First-principles data

orthorhombic nickel vanadium oxide (NiVO$_{4}$) [Imma], +2.4% biaxial strain in the (001) plane, other dimensions held; GGA-PBEsol; net magnetic moment μ 0.05 μB/atom
CuCoRhF6 [P312], spins up-up-down; LDA+U; net magnetic moment μ 0.11 μB/atom
hexagonal intermetallic ReCo$_{3}$ [P6$_{3}$/mmc]; optB88-vdW; net magnetic moment μ 0.09 μB/atom
Co3RuPtNi3 [Fmmm]; GGA-PBEsol; net magnetic moment μ 0.93 μB/atom
tetragonal intermetallic CoNi$_{4}$ [I4/mmm]; HSE12s; net magnetic moment μ 1.09 μB/atom
HfTi2Cr2N5 [R3m], +0.8% biaxial strain in the (0001) plane; HSE; net magnetic moment μ 0.53 μB/atom
orthorhombic intermetallic Sc$_{2}$MnCuGa$_{4}$ [Amm2]; PBEsol+SOC; net magnetic moment μ 0.30 μB/atom
tetragonal RuCoLaBaO$_{6}$ [I$\bar{4}$]; mBEEF; net magnetic moment μ 0.60 μB/atom
trigonal iron silicide (Fe$_{2}$Si) [P$\bar{3}$m1]; r²SCAN (remark: doubtful); net magnetic moment μ 0.66 μB/atom
orthorhombic magnesium vanadium oxide (Mg$_{2}$VO$_{3}$) [Immm], -1% uniaxial strain along [010]; GGA-PBEsol; net magnetic moment μ 0.00 μB/atom
trigonal intermetallic CoNiAl [P3m1]; vdW-DF-cx; net magnetic moment μ 0.57 μB/atom
monoclinic CrOF$_{2}$ [C2/c]; AM05; net magnetic moment μ 0.50 μB/atom
orthorhombic intermetallic Ir$_{3}$Fe [Cmcm], +1% biaxial strain in the (001) plane; r²SCAN; net magnetic moment μ 0.00 μB/atom
Ni2Pd5 [C2/m]; GGA-PBEsol; net magnetic moment μ 0.48 μB/atom
tetragonal MnCaAsH [P4/nmm]; v2-sregTM; net magnetic moment μ 0.45 μB/atom
monoclinic iron cobalt sulfide (FeCo$_{2}$S$_{4}$) [C2/m]; LDA; net magnetic moment μ 0.14 μB/atom
cubic rhenium cobalt germanide (ReCo$_{2}$Ge) [Fm$\bar{3}$m], on the lattice of MnCo2Ge; SCAN; net magnetic moment μ 1.12 μB/atom
VMoSiC3 [P3m1]; mBEEF; net magnetic moment μ 0.09 μB/atom
orthorhombic Gd$_{2}$B$_{3}$C$_{2}$ [Cmmm]; HSEsol; net magnetic moment μ 2.06 μB/atom
UIn3 [Pm-3m]; rVV10 (remark: not the ground state); net magnetic moment μ 0.67 μB/atom
orthorhombic intermetallic Mo$_{2}$Co$_{5}$Rh [Amm2]; r2SCAN-L; net magnetic moment μ 0.28 μB/atom
orthorhombic intermetallic Fe$_{5}$Pt$_{4}$Ni [Pmmm], +3.6% biaxial strain in the (001) plane; HSE; net magnetic moment μ 1.88 μB/atom
hexagonal close-packed Ni; r²SCAN; net magnetic moment μ 0.73 μB/atom; vs measured: Ni (Fm-3m): saturation moment per atom = 0.616 μB (near 0 K)
monoclinic CrAgP$_{2}$S$_{6}$ [P2/c]; TASK (remark: not the ground state); net magnetic moment μ 0.30 μB/atom
orthorhombic RuSi$_{3}$O$_{8}$ [Immm]; r²SCAN; net magnetic moment μ 0.17 μB/atom
hexagonal manganese sulfide (MnS$_{2}$) [P6$_{3}$mc], -3.6% biaxial strain in the (0001) plane, other dimensions held; optPBE-vdW; net magnetic moment μ 0.91 μB/atom
tetragonal intermetallic FeNb$_{2}$Ga$_{2}$ [P4/mbm]; MS-PBEl; net magnetic moment μ 0.43 μB/atom
monoclinic intermetallic Fe$_{2}$Co$_{2}$Cu$_{5}$Au$_{3}$ [Cm]; optB88-vdW; net magnetic moment μ 0.73 μB/atom
Fe3Ni [R-3m]; WC; net magnetic moment μ 2.10 μB/atom
orthorhombic chromium aluminum boride (Cr$_{3}$Al$_{2}$B$_{2}$) [Cmmm], +1% biaxial strain in the (001) plane; r²SCAN (remark: not the ground state); net magnetic moment μ 0.54 μB/atom
VTiMoS6 [P3m1]; HSEsol; net magnetic moment μ 0.11 μB/atom
trigonal FeAcO$_{6}$Br [P312], on the lattice of AcFeO6I; GGA-PBEsol (remark: doubtful); net magnetic moment μ 0.22 μB/atom